DFT results

At the r2SCAN+rVV10 level, orthorhombic ThSe2(100) on top of cubic Ge(100) shows a work of separation of 0.883 J/m², a shortest distance across of 2.46 Å and an interface dipole of 0.524 eV.
According to r2SCAN+rVV10, cubic TiC(100) on top of orthorhombic BaAg2(121) has a work of separation of 1.36 J/m², a shortest distance across of 2.24 Å and a contact potential of 1.96 eV.
At the r2SCAN+rVV10 level, cubic GaN(110) on top of cubic VFeSb(110) shows a work of separation of 2.13 J/m², a shortest distance across of 1.97 Å and an interface dipole of 0.299 eV.
At the r2SCAN+rVV10 level, cubic SiC2N4(100) on top of tetragonal SnO2(110), fit 2 shows a work of separation of 2.10 J/m², a shortest distance across of 1.66 Å and an interface dipole of 2.08 eV.
According to r2SCAN+rVV10, tetragonal CuAlS2(101) on top of orthorhombic AlInN2(100) [wurtzite (11-20)] has a work of separation of 1.42 J/m², a shortest distance across of 1.83 Å and an interface dipole of 0.756 eV.
At the r2SCAN+rVV10 level, cubic AlSb(100) on top of hexagonal CdS(10-10) shows a work of separation of 0.740 J/m², a shortest distance across of 2.26 Å and an interface dipole of 0.0914 eV.
At the r2SCAN+rVV10 level, P-3m1 Co2AlSi2(01-11) on P-4m2 InGaSb2(100) [zincblende (110)] (remark: this method failed a lab check: work of separation) shows a work of separation of 1.35 J/m².
According to r2SCAN+rVV10, hexagonal HfB2(10-11) on top of cubic ThGe(100), fit 2 has a work of separation of 2.80 J/m², a shortest distance across of 2.36 Å and a contact potential of 0.408 eV.
According to r2SCAN+rVV10, rhombohedral MgTiO3(0001) on top of orthorhombic GeS(100) has a work of separation of 0.762 J/m², a shortest distance across of 1.87 Å and an interface dipole of -1.07 eV.
At the r2SCAN+rVV10 level, cubic ZrRh3(110) on top of tetragonal ZnIn2Se4(100) (remark: this method failed a lab check: work of separation) shows a work of separation of 2.06 J/m².
According to r2SCAN+rVV10, cubic Al(100) on top of monoclinic La2SiO5(010), fit 4 (remark: this method failed a lab check: work of separation) has a work of separation of 0.905 J/m².
According to r2SCAN+rVV10, hexagonal MoC(10-10) on top of tetragonal TaMoN(001) has a work of separation of 2.36 J/m², a shortest distance across of 2.14 Å and a contact potential of 2.56 eV.